Compound & Symmetry & Case & Functional & Result \\
\hline
orthorhombic silicon diselenide & - & T = 300 K & r²SCAN+rVV10 & median speed of the phonons responsible for heat conduction along the hardest heat-flow direction 1.1 km/s; median relaxation time of heat-carrying phonons along the lowest-κ direction 7.9 ps \\
Co2TeO3 & C2/c & T = 300 K & r²SCAN+U & phonon frequency below which 50% of the heat is carried for a grain size of 100 nm 51 1/cm; phonon frequency below which 90% of the heat is carried for a grain size of 100 nm 161 1/cm \\